Simulation summary

Sn2GeSiO8 (P2/m) by GGA-PBEsol (remark: doubtful: the cell and its end members may not have kept one structure) => formation energy referenced to the P2/m phases of Ge3SiO8 and Sn3SiO8 24.05 meV/atom